DFT-r2SCAN gives the tetragonal IrCu$_{17}$P$_{9}$ (301) surface (space group I$\bar{4}$m2) (slab: large) an adsorption energy of H2O by r2SCAN of -0.52 eV, an adsorption energy of NH3 by r2SCAN of -0.90 eV and an adsorption energy of H2O less that of NH3 by r2SCAN of 0.38 eV.
DFT-r2SCAN gives the hP12-tungsten diboride (10$\bar{1}$2) surface (slab: large) an adsorption energy of H2O by r2SCAN of -0.91 eV, an adsorption energy of NH3 by r2SCAN of -1.47 eV and an adsorption energy of H2O less that of NH3 by r2SCAN of 0.55 eV.
DFT-r2SCAN gives the (011) surface of Cu6AuO8 (space group Immm) (slab: large) an adsorption energy of H2O by r2SCAN of -1.35 eV and an adsorption energy of NH3 by r2SCAN of -1.54 eV.